[r2SCAN] ZrCuSn [Pnma]: L* = 73, a* coordinate in CIELAB color space = 1, CIE 1976 b* coordinate = -1, CIE 1976 a,b chroma = 1
[HSE06] Ca6Rh5O15 [R32]: calculated minimum direct band gap = 1.44 eV
[r2SCAN+rVV10] Fr2MnTiS4 [Fddd]: Vzz at the Fr nucleus = 14.0 ×10²¹ V/m², asymmetry parameter of the electric field gradient at Fr = 0.66, Vzz at the Mn nucleus = -3.85 ×10²¹ V/m², asymmetry parameter of the electric field gradient at Mn = 0.23, modulus of the manganese nuclear quadrupole coupling e²Qq/h = 30.7 MHz, position of the highest-frequency peak in the manganese NQR spectrum = 9.13 MHz
[r2SCAN+rVV10] Ni2SnTe3 [P-3m1]: R(450 nm) = 54 %, R(550 nm) = 60 %, R(633 nm) = 64 %, R(650 nm) = 64 %
[r2SCAN] Ca2Pd6GeB [R-3m]: ε2^inter(3 eV) = 8.2, ε2^inter(5 eV) = 4.8
[r2SCAN] CuMg30ZnO32 [P4/mmm]: E above hull = 12 meV/atom, cohesive energy per atom = 5.16 eV per atom, ρ = 3.82 g/cc
[r2SCAN] Ba3Al [Cmcm] (remark: metallic, and in good metals electrons carry most of the heat): bulk modulus divided by modulus of rigidity = 1.71, vl = 2.38 km s⁻¹, transverse sound velocity = 1.36 km s⁻¹, average elastic wave velocity vm = 1.51 km s⁻¹, Debye temperature = 121 K, minimum lattice thermal conductivity = 0.21 W m-1 K-1
[r2SCAN+U] Ba4CaCu2Fe4F28 [C2]: magnetic moment = 0.51 μB per atom
[r2SCAN] NiPdAs [Pnma]: average volume of nickel atoms by Bader partitioning = 10.6 Å³, average volume of palladium atoms by Bader partitioning = 16.0 Å³, average volume of arsenic atoms by Bader partitioning = 15.8 Å³
[r2SCAN] LiVOF4 [P21/c]: average Bader charge of Li = 0.93 e, average Bader charge of V = 2.46 e, average Bader charge of O = -0.70 e, average Bader charge of F = -0.67 e
[r2SCAN+rVV10] ordered VTe0.5Se1.5 [Pm]: density of states at the Fermi energy = 0.40 per eV per atom
[r2SCAN] BaPd2Sn2 [C2/m]: average Bader charge of Ba = 1.32 e, average Bader charge of Pd = -0.75 e, average Bader charge of Sn = 0.09 e